* cerium thorium oxide CeTh3O8 (space group Pm-3m, no. 221): r²SCAN electron band mass 12.00 mₑ
* Li4VO4F (space group Cc, no. 9): r²SCAN electron band mass 13.00 mₑ
* mercury indium aluminum selenide HgInAlSe4 (space group I-4, no. 82): r²SCAN+rVV10 electron band mass 0.16 mₑ
* Sn2P2Se6 (space group Pc): r²SCAN+rVV10 electron band mass 0.68 mₑ
* sodium lead arsenide NaPbAs (space group P6_3mc, no. 186): r²SCAN+rVV10 electron band mass 0.25 mₑ
* NaAmPO4 (space group P3m1, no. 156): r²SCAN electron band mass 0.42 mₑ
* C14H14IN3 (space group P-1, no. 2): r²SCAN+rVV10 electron band mass 3.60 mₑ
* lutetium fluoride (space group P-3m1, no. 164): r²SCAN electron band mass 0.53 mₑ
* Bi2SiO5 (space group Cmc21): r²SCAN electron band mass 0.52 mₑ
* C10H8Cl4O6Pb (space group C2/c): r²SCAN+rVV10 electron band mass 4.20 mₑ
* RaPbSn intermetallic (space group P3m1, no. 156): r²SCAN electron band mass 0.13 mₑ
* LaPaGe2O8 (space group I-4m2, no. 119): r²SCAN electron band mass 32.00 mₑ